Computed values

crystal  space group  functional  ΔE_f [eV atom⁻¹]
Ca-Cu-Bi compound CaCuBi2  P4/nmm  r2SCAN+rVV10  -0.41